Simulation summary

formula	system	theory	remark	quadrupole coupling constant e²qQ/h of ⁷⁵As [MHz]
GaAs	Ag incorporated on the Ga sublattice (Ag$_{\mathrm{Ga}}$), charge -1, spin 1/2, about C1 symmetry, nucleus: As with 4 Ga at 2.46 to 2.47 Å, 3.96 Å from the atom with the most spin	DD-PBE0 on HSE06 geometries	sensitive to the k-mesh; rough, as it's sensitive to the k-mesh	-7.74